DFT results

FeMn5As4 (space group P-4m2, tetragonal), (103) surface by r²SCAN => surface energy per unit area 0.7 J m-2